Ni2Co3Si10 (C2/m) by DFT (PBE) (remark: doubtful: it includes the strain energy of another functional's geometry) => formation enthalpy -0.41 eV atom⁻¹
ScBN2 (C2/m) by DFT (PBEsol) (remark: doubtful: it includes the strain energy of another functional's geometry) => formation enthalpy -0.79 eV atom⁻¹
Sn2KAsBr2 (P-6m2) by DFT (PBEsol) => formation enthalpy -0.78 eV atom⁻¹
Li5In3O4 (C2/m) by DFT (PBEsol) => formation enthalpy -1.14 eV atom⁻¹
SnHfMg4O8 (P2/m) by MACE-MPA-0+D3(BJ) (machine-learned potential) => formation enthalpy -2.85 eV atom⁻¹
ZrWSiGe (Pmm2) by PET-MAD-S 1.6 (machine-learned potential) (remark: doubtful: it relaxed to a cell whose proportions differ from the given one's by over 8%) => formation enthalpy -0.20 eV atom⁻¹
MoTa (P4/nmm) by PET-OMAD-S (machine-learned potential) => formation enthalpy -0.12 eV atom⁻¹
RuTi2TaSi4 (Pmmm) by PET-OMat-S (machine-learned potential) => formation enthalpy -0.39 eV atom⁻¹
TaNaN2 (R-3m) by PET-OMat-S (machine-learned potential) => formation enthalpy -0.72 eV atom⁻¹
Nb2WCN2 (C2) by rSCAN (remark: doubtful: it includes the strain energy of another functional's geometry) => formation enthalpy -0.91 eV atom⁻¹
TiSiO4 (P2) by SevenNet-0 (machine-learned potential) => formation enthalpy -2.92 eV atom⁻¹
Cu2Co (Fm-3m) by SCAN => formation enthalpy 0.53 eV atom⁻¹